First-principles data

(Ca, Hf)-codoped w-GaN with Ca on 8.33% and Hf on 8.33% of cation sites ((0001)-oriented film at -2% biaxial strain, single Ga$_{40}$Ca$_4$Hf$_4$N$_{48}$ special quasirandom structure, monodomain) was studied in r2SCAN+rVV10 (remark: not checked against measurements), where its e$_{33}$ equals 0.74 C/m², its e$_{31}$ equals -0.60 C/m², its e$_{15}$ equals -0.45 C/m² and its e31,f equals -0.86 C/m².
Sm-doped polar orthorhombic ZrO$_2$ (Pca2₁) with Sm on 6.25% of cation sites and charge-compensating vacancies on 1.56% of O sites (zero external stress, one Zr$_{30}$Sm$_2$O$_{63}$ SQS supercell, one domain, index 1 for the long axis and 3 for the polar axis, pointing along P relative to fluorite) was studied in LDA (remark: not checked against measurements), where its e$_{33}$ equals -1.81 C/m², its e$_{31}$ equals -0.88 C/m², its e$_{32}$ equals -1.70 C/m², its e$_{15}$ equals -0.11 C/m² and its e$_{24}$ equals 0.77 C/m².
Within r²SCAN, wurtzite AlN with Zn on 8.33% of the cation sites and Si on 8.33% of the cation sites (stress-free, one quasi-random Al40Zn4Si4N48 cell, single domain) (remark: not checked against measurements) is found to have an e$_{33}$ of 1.34 C/m², an e$_{31}$ of -0.55 C/m², an e$_{15}$ of -0.30 C/m² and an e31,f of -0.92 C/m².
wurtzite-structure GaN alloyed with Sc at 25% cation-site occupancy, Sc atoms filling entire columns along c (variable-cell relaxation to zero stress, Ga$_{36}$Sc$_{12}$N$_{48}$ supercell, single-domain state) was studied in r2SCAN+rVV10 (remark: not checked against measurements), where its e$_{33}$ equals 1.40 C/m², its e$_{31}$ equals -0.50 C/m², its e$_{15}$ equals -0.29 C/m² and its e31,f equals -1.08 C/m².
(Mg, Si)-codoped w-AlN with Mg on 4.17% and Si on 4.17% of cation sites (cell and ions relaxed to zero stress, one Al$_{44}$Mg$_2$Si$_2$N$_{48}$ SQS cell, single ferroelectric domain) was studied in PBEsol (remark: not checked against measurements), where its e$_{33}$ equals 1.57 C/m², its e$_{31}$ equals -0.63 C/m², its e$_{15}$ equals -0.34 C/m² and its e31,f equals -1.11 C/m².
Within LDA, (Ca, Sn)-codoped w-AlN with Ca on 12.5% and Sn on 12.5% of cation sites (cell and ions relaxed to zero stress, one Al$_{36}$Ca$_6$Sn$_6$N$_{48}$ SQS cell, single ferroelectric domain) (remark: not checked against measurements) is found to have an e$_{33}$ of 1.64 C/m², an e$_{31}$ of -0.67 C/m², an e$_{15}$ of -0.40 C/m² and an e31,f of -1.33 C/m².
Within r2SCAN+rVV10, (Zn, Si)-codoped w-AlN with Zn on 16.7% and Si on 16.7% of cation sites ((0001)-oriented film at +1% biaxial strain, single Al$_{32}$Zn$_8$Si$_8$N$_{48}$ special quasirandom structure, monodomain) (remark: not checked against measurements) is found to have an e$_{33}$ of 1.37 C/m², an e$_{31}$ of -0.45 C/m², an e$_{15}$ of -0.25 C/m² and an e31,f of -0.84 C/m².
Within r²SCAN, Gd,Ga-codoped polar orthorhombic (Pca2_1) Hf$_{0.5}$Zr$_{0.5}$O$_2$ with Gd on 3.12% and Ga on 3.12% of the cation sites and compensating vacancies on 1.56% of the O sites (zero external stress, one Hf$_{15}$Zr$_{15}$GdGaO$_{63}$ SQS supercell, one domain, index 1 for the long axis and 3 for the polar axis, pointing along P relative to fluorite) (remark: not checked against measurements) is found to have an e$_{33}$ of -1.14 C/m², an e$_{31}$ of -1.57 C/m², an e$_{32}$ of -1.47 C/m², an e$_{15}$ of -0.20 C/m² and an e$_{24}$ of 0.75 C/m².
Within HSE06, wurtzite GaN with P on 4.17% of the anion sites (stress-free, Ga48P2N46 cell, single domain) (remark: not checked against measurements) is found to have an e$_{33}$ of 0.73 C/m², an e$_{31}$ of -0.37 C/m², an e$_{15}$ of -0.27 C/m² and an e31,f of -0.55 C/m².
polar orthorhombic (Pca21) ZrO2 with Ti on 6.25% of the cation sites ((001) film at 0% biaxial strain, one quasi-random Zr30Ti2O64 cell, single domain, axis 1 the long one and 3 along the polarization as counted from fluorite) was studied in LDA (remark: not checked against measurements), where its e$_{33}$ equals -1.94 C/m², its e$_{31}$ equals -1.70 C/m², its e$_{32}$ equals -1.99 C/m², its e$_{15}$ equals -0.31 C/m² and its e$_{24}$ equals 0.81 C/m².
Within HSE06, Zn-doped polar orthorhombic ZrO$_2$ (Pca2₁) with Zn on 6.25% of cation sites and charge-compensating vacancies on 3.12% of O sites (zero external stress, one Zr$_{30}$Zn$_2$O$_{62}$ SQS supercell, one domain, index 1 for the long axis and 3 for the polar axis, pointing along P relative to fluorite) (remark: not checked against measurements) is found to have an e$_{33}$ of -0.88 C/m², an e$_{31}$ of -1.41 C/m², an e$_{32}$ of -1.48 C/m², an e$_{15}$ of -0.12 C/m² and an e$_{24}$ of 0.71 C/m².
La,Si-codoped polar orthorhombic (Pca2_1) HfO$_2$ with La on 6.25% and Si on 3.12% of the cation sites and compensating vacancies on 1.56% of the O sites (zero external stress, one Hf$_{29}$La$_2$SiO$_{63}$ SQS supercell, one domain, index 1 for the long axis and 3 for the polar axis, pointing along P relative to fluorite) was studied in LDA (remark: not checked against measurements; a more distorted form of the stress-free polar phase is lower), where its e$_{33}$ equals -1.27 C/m², its e$_{31}$ equals -0.81 C/m², its e$_{32}$ equals -1.09 C/m², its e$_{15}$ equals 0.01 C/m² and its e$_{24}$ equals 0.80 C/m².
polar Pca2₁ ZrO$_2$ with cation-site fractions of 3.12% Sr and 3.12% W (zero external stress, one Zr$_{30}$SrWO$_{64}$ SQS supercell, one domain, index 1 for the long axis and 3 for the polar axis, pointing along P relative to fluorite) was studied in r²SCAN (remark: not checked against measurements), where its e$_{33}$ equals -1.86 C/m², its e$_{31}$ equals -2.89 C/m², its e$_{32}$ equals -2.14 C/m², its e$_{15}$ equals -0.41 C/m² and its e$_{24}$ equals 0.74 C/m².
polar orthorhombic (Pca21) Hf$_{0.5}$Zr$_{0.5}$O$_2$ ((001) thin film under -2% epitaxial strain, equal biaxial, one Hf$_{16}$Zr$_{16}$O$_{64}$ SQS supercell, single-domain, Cartesian 1 along the longest lattice vector of the polar cell, 3 along +P with fluorite as the zero of polarization) was studied in LDA (remark: not checked against measurements), where its e$_{33}$ equals -1.05 C/m², its e$_{31}$ equals -0.71 C/m², its e$_{32}$ equals -1.62 C/m², its e$_{15}$ equals 0.00 C/m² and its e$_{24}$ equals 0.88 C/m².
In-doped wurtzite Ga$_{0.75}$Sc$_{0.25}$N with In on 8.33% of cation sites (cell and ions relaxed to zero stress, one Ga$_{32}$Sc$_{12}$In$_4$N$_{48}$ SQS cell, single ferroelectric domain) was studied in LDA (remark: not checked against measurements), where its e$_{33}$ equals 1.58 C/m², its e$_{31}$ equals -0.55 C/m², its e$_{15}$ equals -0.31 C/m² and its e31,f equals -1.30 C/m².
Within r²SCAN, B-doped wurtzite AlN with B on 4.17% of cation sites ((0001)-oriented film at -3% biaxial strain, single Al$_{46}$B$_2$N$_{48}$ special quasirandom structure, monodomain) (remark: not checked against measurements) is found to have an e$_{33}$ of 0.88 C/m², an e$_{31}$ of -0.73 C/m², an e$_{15}$ of -0.49 C/m² and an e31,f of -0.94 C/m².
Within r²SCAN, polar Pca2₁ ZrO$_2$ with cation-site fractions of 9.38% Sc and 9.38% V (zero external stress, one Zr$_{26}$Sc$_3$V$_3$O$_{64}$ SQS supercell, one domain, index 1 for the long axis and 3 for the polar axis, pointing along P relative to fluorite) (remark: not checked against measurements; functionals disagree widely) is found to have an e$_{33}$ of -0.63 C/m².
Within r²SCAN, polar orthorhombic (Pca21) HfO2 with Al on 6.25% of the cation sites, Sc on 6.25% of the cation sites and compensating vacancies on 3.12% of the O sites (stress-free, one quasi-random Hf28Al2Sc2O62 cell, single domain, axis 1 the long one and 3 along the polarization as counted from fluorite) (remark: not checked against measurements; functionals disagree widely) is found to have an e$_{33}$ of 0.11 C/m².
O-doped wurtzite Ga$_{0.75}$Sc$_{0.25}$N with O on 12.5% of anion sites and charge-compensating vacancies on 4.17% of cation sites (cell and ions relaxed to zero stress, one Ga$_{34}$Sc$_{12}$N$_{42}$O$_6$ SQS cell, single ferroelectric domain) was studied in PBEsol (remark: not checked against measurements), where its e$_{33}$ equals 1.44 C/m², its e$_{31}$ equals -0.40 C/m², its e$_{15}$ equals -0.23 C/m² and its e31,f equals -1.04 C/m².
Ca-doped wurtzite ZnO with Ca on 4.17% of cation sites (cell and ions relaxed to zero stress, one Zn$_{46}$Ca$_2$O$_{48}$ SQS cell, single ferroelectric domain) was studied in r2SCAN+rVV10 (remark: not checked against measurements), where its e$_{33}$ equals 1.39 C/m², its e$_{31}$ equals -0.67 C/m², its e$_{15}$ equals -0.52 C/m² and its e31,f equals -1.46 C/m².
Within r2SCAN+rVV10, wurtzite AlN with Sc on 16.7% of the cation sites (stress-free, one quasi-random Al40Sc8N48 cell, single domain) is found to have an e$_{33}$ of 1.99 C/m², an e$_{31}$ of -0.69 C/m², an e$_{15}$ of -0.29 C/m² and an e31,f of -1.57 C/m².
Within r²SCAN, (Zn, Zr)-codoped w-AlN with Zn on 4.17% and Zr on 4.17% of cation sites (cell and ions relaxed to zero stress, one Al$_{44}$Zn$_2$Zr$_2$N$_{48}$ SQS cell, single ferroelectric domain) (remark: not checked against measurements) is found to have an e$_{33}$ of 1.60 C/m², an e$_{31}$ of -0.59 C/m², an e$_{15}$ of -0.31 C/m² and an e31,f of -1.10 C/m².
La-doped polar orthorhombic ZrO$_2$ (Pca2₁) with La on 6.25% of cation sites and charge-compensating vacancies on 1.56% of O sites ((001) thin film under +3% epitaxial strain, equal biaxial, one Zr$_{30}$La$_2$O$_{63}$ SQS supercell, single-domain, Cartesian 1 along the longest lattice vector of the polar cell, 3 along +P with fluorite as the zero of polarization) was studied in PBEsol (remark: not checked against measurements), where its e$_{33}$ equals -2.53 C/m², its e$_{31}$ equals -4.05 C/m², its e$_{32}$ equals -2.60 C/m², its e$_{15}$ equals -0.85 C/m² and its e$_{24}$ equals 0.31 C/m².
Within LDA, Be-doped wurtzite ZnO with Be on 8.33% of cation sites ((0001)-oriented film at -1% biaxial strain, single Zn$_{44}$Be$_4$O$_{48}$ special quasirandom structure, monodomain) (remark: not checked against measurements) is found to have an e$_{33}$ of 1.16 C/m², an e$_{31}$ of -0.75 C/m², an e$_{15}$ of -0.56 C/m² and an e31,f of -1.29 C/m².
Within r²SCAN, polar orthorhombic (Pca21) HfO2 with Al on 6.25% of the cation sites, compensating vacancies on 1.56% of the O sites and uncompensated vacancies on 1.56% of the O sites (stress-free, one quasi-random Hf30Al2O62 cell, single domain, axis 1 the long one and 3 along the polarization as counted from fluorite) (remark: not checked against measurements) is found to have an e$_{33}$ of -1.41 C/m², an e$_{31}$ of -2.14 C/m², an e$_{32}$ of -1.42 C/m², an e$_{15}$ of -0.51 C/m² and an e$_{24}$ of 0.77 C/m².
polar orthorhombic (Pca21) HfO$_2$ with Si on 6.25% of the cation sites ((001) thin film under -2% epitaxial strain, equal biaxial, one Hf$_{30}$Si$_2$O$_{64}$ SQS supercell, single-domain, Cartesian 1 along the longest lattice vector of the polar cell, 3 along +P with fluorite as the zero of polarization) was studied in LDA (remark: not checked against measurements), where its e$_{33}$ equals -0.94 C/m², its e$_{31}$ equals -1.48 C/m², its e$_{32}$ equals -1.89 C/m², its e$_{15}$ equals -0.15 C/m² and its e$_{24}$ equals 0.96 C/m².
Within PBEsol, wurtzite-type Al$_{0.67}$Sc$_{0.33}$N substituted with magnesium on 12.5% of the cation sites and compensating nitrogen vacancies on 4.17% of the nitrogen sites (cell and ions relaxed to zero stress, one Al$_{26}$Sc$_{16}$Mg$_6$N$_{46}$ SQS cell, single ferroelectric domain) (remark: not checked against measurements) is found to have an e$_{33}$ of 3.08 C/m², an e$_{31}$ of -0.68 C/m², an e$_{15}$ of -0.24 C/m² and an e31,f of -3.45 C/m².
wurtzite Zn0.67Mg0.33O with Na on 4.17% of the cation sites and compensating vacancies on 2.08% of the O sites (stress-free, one quasi-random Zn30Mg16Na2O47 cell, single domain) was studied in LDA (remark: not checked against measurements), where its e$_{33}$ equals 1.54 C/m², its e$_{31}$ equals -0.61 C/m², its e$_{15}$ equals -0.47 C/m² and its e31,f equals -1.51 C/m².
Within PBEsol, polar orthorhombic (Pca21) HfO$_2$ with Ce on 6.25% of the cation sites ((001) thin film under -3% epitaxial strain, equal biaxial, one Hf$_{30}$Ce$_2$O$_{64}$ SQS supercell, single-domain, Cartesian 1 along the longest lattice vector of the polar cell, 3 along +P with fluorite as the zero of polarization) (remark: not checked against measurements; functionals disagree widely) is found to have an e$_{33}$ of -0.53 C/m².
La-doped wurtzite Al$_{0.75}$Sc$_{0.25}$N with La on 12.5% of cation sites (cell and ions relaxed to zero stress, one Al$_{30}$Sc$_{12}$La$_6$N$_{48}$ SQS cell, single ferroelectric domain) was studied in LDA (remark: not checked against measurements), where its e$_{33}$ equals 2.48 C/m², its e$_{31}$ equals -0.80 C/m², its e$_{15}$ equals -0.51 C/m² and its e31,f equals -2.25 C/m².
Within HSE06, Dy-doped polar orthorhombic HfO$_2$ (Pca2₁) with Dy on 6.25% of cation sites and charge-compensating vacancies on 1.56% of O sites (zero external stress, one Hf$_{30}$Dy$_2$O$_{63}$ SQS supercell, one domain, index 1 for the long axis and 3 for the polar axis, pointing along P relative to fluorite) (remark: not checked against measurements) is found to have an e$_{33}$ of -1.23 C/m², an e$_{31}$ of -1.65 C/m², an e$_{32}$ of -1.36 C/m², an e$_{15}$ of -0.27 C/m² and an e$_{24}$ of 0.51 C/m².
Within PBEsol, wurtzite Al0.75Sc0.25N with Hf on 6.25% of the cation sites and compensating vacancies on 2.08% of the cation sites ((0001) film at -1% biaxial strain, one quasi-random Al32Sc12Hf3N48 cell, single domain) (remark: not checked against measurements) is found to have an e$_{33}$ of 2.69 C/m², an e$_{31}$ of -0.73 C/m², an e$_{15}$ of -0.29 C/m² and an e31,f of -2.38 C/m².